Simulation summary

r²SCAN predicts that the Cu(Zn) solid solution has a slope of the stacking-fault energy of -2.72 mJ/m² per at.%, a stacking-fault energy of the pure metal of 51.1 mJ/m² and a volume added per dissolved atom of 1.91 Å³. r²SCAN predicts that the Cu(Ir) solid solution has a slope of the stacking-fault energy of 2.67 mJ/m² per at.%, a stacking-fault energy of the pure metal of 51.1 mJ/m² and a volume added per dissolved atom of 3.79 Å³. r²SCAN predicts that the Cu(In) solid solution has a slope of the stacking-fault energy of -5.08 mJ/m² per at.%, a stacking-fault energy of the pure metal of 51.1 mJ/m² and a volume added per dissolved atom of 9.81 Å³. r²SCAN gives Hf in Cu a slope of the stacking-fault energy of -1.24 mJ/m² per at.%, a stacking-fault energy of the pure metal of 51.1 mJ/m² and a volume added per dissolved atom of 10.8 Å³. r²SCAN gives La in Cu a slope of the stacking-fault energy of -7.97 mJ/m² per at.%, a stacking-fault energy of the pure metal of 51.1 mJ/m² and a volume added per dissolved atom of 22.4 Å³. r²SCAN gives the Cu(K) solid solution a slope of the stacking-fault energy of -4.89 mJ/m² per at.%, a stacking-fault energy of the pure metal of 51.1 mJ/m² and a volume added per dissolved atom of 16.7 Å³. r²SCAN gives the Cu(Sb) solid solution a slope of the stacking-fault energy of -8.07 mJ/m² per at.%, a stacking-fault energy of the pure metal of 51.1 mJ/m² and a volume added per dissolved atom of 11.6 Å³. r²SCAN predicts that the Cu(Na) solid solution has a slope of the stacking-fault energy of -2.79 mJ/m² per at.%, a stacking-fault energy of the pure metal of 51.1 mJ/m² and a volume added per dissolved atom of 7.10 Å³.